First-principles data

Within PET-OMat-S (machine-learned potential), CuAu-ordered InGaSb2 (-2% uniaxial strain along [110]) (remark: without LO-TO splitting) is found to have a highest zone-center phonon frequency of 193 cm-1.
Sr2HfZrO6 (space group No. 12) was studied in MACE-MPA-0+D3(BJ) (machine-learned potential), where its volume equals 13.9 Å³/atom.